First-principles data

According to GGA-PBE, PbSi5C6 (10-10) [P31m] (14.4 Å film) has an ionization energy of 5.88 eV.